{"compound": "LiSr4B3N6", "space_group": "Im-3m", "system": "neutral N vacancy, 28-atom cell, from the pure elements", "method": "hybrid DFT (HSE06)", "remark": "doubtful: it includes the strain energy of another functional's geometry", "E_form [eV]": 4.0}
{"compound": "Pb3Se2Te", "space_group": "P-3m1", "system": "V_Te⁰, 24-atom cell, chemical potentials of the pure elements", "method": "DFT-LDA", "E_form [eV]": 2.1}
{"compound": "Ga2In5As3Sb4", "space_group": "Cm", "system": "Sb_In⁰ (site 5 of 5), 42-atom cell, chemical potentials of the pure elements", "method": "DFT (r2SCAN)", "E_form [eV]": 1.6}
{"compound": "Zr2Hf2C3O", "space_group": "R-3m", "system": "V_C⁰ (next to 6 Hf), 32-atom cell, chemical potentials of the pure elements", "method": "BEEF-vdW", "remark": "doubtful: it includes the strain energy of another functional's geometry", "E_form [eV]": 1.5}
{"compound": "WPd2Ag", "space_group": "P4/mmm", "system": "neutral Pd vacancy, 32-atom cell, from the pure elements", "method": "r²SCAN+SOC", "remark": "doubtful: it includes the strain energy of another functional's geometry", "E_form [eV]": 2.1}
{"compound": "ZrY6O12", "space_group": "R-3", "system": "O_i⁰, 38-atom cell, chemical potentials of the pure elements", "method": "DFT (r2SCAN)", "E_form [eV]": 0.5}
{"compound": "La8Ru3Pt2", "space_group": "P-1", "system": "neutral Pt-on-Ru antisite (6-fold site), 26-atom cell, from the pure elements", "method": "DFT (PBEsol)", "E_form [eV]": -1.7}
{"compound": "Cd2KRbAs2", "space_group": "P4mm", "system": "V_K⁰, 24-atom cell, chemical potentials of the pure elements", "method": "DFT (r2SCAN)", "E_form [eV]": 1.8}